DFT results

According to DFT-r2SCAN, the point defect Ti_Zr in Zr2Al3 (#43) (1 in 12) has a mean density of states in a window of roughly ±0.4 eV centred on E_F of 0.533 states/eV per atom.
At the DFT-r2SCAN level, the point defect Zr_Pt (q = 0) in Zr2PtGa3 (#194) (36-atom cell) shows a mean density of states in a window of roughly ±0.4 eV centred on E_F of 0.730 states/eV per atom.
At the BEEF-vdW level, CaMg2La (#225) shows a mean density of states in a window of roughly ±0.4 eV centred on E_F of 0.946 states/eV per atom.
At the DFT-PBEsol level, CaRuPb2O6 (P21/c) shows a mean density of states in a window of roughly ±0.4 eV centred on E_F of 0.385 states/eV per atom, a spin polarisation near the Fermi level of 10.40 % and a maximum spin magnetic moment on a single atom of 1.027 μ_B.
According to HSE03, the point defect V_Sr (q = 0) in SrPd4Si (#51) (24-atom cell) has a mean density of states in a window of roughly ±0.4 eV centred on E_F of 0.311 states/eV per atom.
According to optB86b-vdW, V4PS8 (#216) has a mean density of states in a window of roughly ±0.4 eV centred on E_F of 0.665 states/eV per atom, a spin polarisation near the Fermi level of -1.39 % and a maximum spin magnetic moment on a single atom of 0.203 μ_B.
According to r2SCAN+rVV10, the point defect Co_Ru in Ca2RuNiGe2 (#115) (1 in 4) has a mean density of states in a window of roughly ±0.4 eV centred on E_F of 0.562 states/eV per atom, a spin polarisation near the Fermi level of 5.32 %, a net spin magnetisation per cell of 1.98 μ_B and a maximum spin magnetic moment on a single atom of 1.504 μ_B.
At the DFT-r2SCAN level, the point defect Li_Pd in L12 PdCu3 (1 in 8) shows a mean density of states in a window of roughly ±0.4 eV centred on E_F of 0.312 states/eV per atom.
At the N12 level, Co5NiSe8 (#119) shows a mean density of states in a window of roughly ±0.4 eV centred on E_F of 0.651 states/eV per atom.
According to rev-vdW-DF2, the point defect Se_S (q = 0) (site 1 of 3) in Hf4S3Se3Te2 (#1) (24-atom cell) has a mean density of states in a window of roughly ±0.4 eV centred on E_F of 0.167 states/eV per atom.
According to AM05+U+SOC, Sc3Fe4Ge2Si2 (#71) (remark: not the ground state) has a mean density of states in a window of roughly ±0.4 eV centred on E_F of 0.917 states/eV per atom, a maximum spin magnetic moment on a single atom of 1.522 μ_B and a highest atom-resolved orbital moment m_L in absolute value of 0.062 μ_B.
According to DFT-r2SCAN, YbPdTl (#157) (remark: doubtful: the average over energy may be far from the value at the Fermi level itself, and can even change the other way) has a mean density of states in a window of roughly ±0.4 eV centred on E_F of 3.745 states/eV per atom.
According to DFT (LDA), As substituting for Sb (next to 2 Mo, 3 Sb and 1 V) in VMoSb4 (Cm) (1 in 24) has a mean density of states in a window of roughly ±0.4 eV centred on E_F of 0.543 states/eV per atom.
At the HSE06+D3(BJ) level, the point defect Sb_Se (site 5 of 5) in Hf3TiSe5Te3 (#156) (5% Sb) shows a mean density of states in a window of roughly ±0.4 eV centred on E_F of 0.166 states/eV per atom.
At the GFN1-xTB (tight binding) level, the point defect Nb_Mo (q = 0) in NbWMoS6 (#156) (36-atom cell) (remark: doubtful: it relaxed to a cell whose proportions differ from the given one's by over 8%) shows a mean density of states in a window of roughly ±0.4 eV centred on E_F of 0.538 states/eV per atom.
According to v2-sregTM, the point defect Kr_i (q = 0) in Hf6NS (#163) (32-atom cell) has a mean density of states in a window of roughly ±0.4 eV centred on E_F of 0.490 states/eV per atom.